First-principles data

With r2SCAN meta-GGA, we obtain for BeOsGe (space group I4mm) a volume of 12.1 Å³/atom.
Calculations on InBr2I (space group No. 194) with MACE-MPA-0 (machine-learned potential) (remark: doubtful: it relaxed to a cell whose proportions differ from the given one's by over 8%) yield a volume of 52.7 Å³/atom.
Calculations on BaY2Se3 (space group P-3m1) with DFT (PBEsol) yield a volume of 26.1 Å³/atom.
With LAK, we obtain for CdLiCsTe2 (space group No. 119) a volume of 36.1 Å³/atom.
Calculations on Y3PdAl3Ge2 (space group P-62m) with DFT-LDA yield a volume of 18.9 Å³/atom.
Calculations on Li3ErBi2 (space group P-3m1) with DFT (PBEsol) yield a volume of 22.2 Å³/atom.
With vdW-DF3-opt2, we obtain for PbHgBr2I2 (space group C2/m) a volume of 35.8 Å³/atom.
With HISS, we obtain for MgZn3O2S2 (space group Pmm2) a volume of 13.4 Å³/atom.
With MACE-MPA-0 (machine-learned potential), we obtain for Nb4Ni4SiGe3 (space group I4mm) a volume of 14.4 Å³/atom.
Calculations on Hf2ZrSe5Te (space group Cm) with rVV10 yield a volume of 27.0 Å³/atom.
With DFT (PBEsol), we obtain for rubidium hydrogen selenide (space group No. 11) a volume of 28.1 Å³/atom.
Calculations on Ti6BAs2 (space group No. 189) with OFR2 yield a volume of 14.6 Å³/atom.